Calculated properties

ordered TiSe₁.₅Te₀.₅ (space group No. 156); rev-vdW-DF2; electronic density of states near the Fermi level (within about 0.4 eV) 0.623 states/eV per atom
Heusler Cu₂InSc(110) slab (space group No. 225), 6.8 Å thick film; r2SCAN; work function 4.23 eV
Sc₂Se₂Te, substitutional arsenic impurity at the tellurium site in a sheet, site fraction 1/7; vdW-DF-cx (remark: doubtful: it includes the strain energy of another functional's geometry); substitutional energy 0.85 eV
Cu₂S₂Tl (space group No. 139); r2SCAN; calculated band gap E_g 0.00 eV
BaSnF4 (space group P4/nmm), sheet, 2 layers; LDA; electron affinity (EA) 2.20 eV
PbSSnTe(112̄0) slab (space group No. 160), 4.3 Å thick film; HSE06; E_vac − E_VBM 5.01 eV
AgS₃Ta(001) slab (space group No. 62), 6.1 Å thick film; PBEsol; E_vac − E_VBM 5.65 eV
ClV₂(001) slab (space group No. 21), 5.7 Å thick film; PBE; specific surface energy 3.79 J/m^2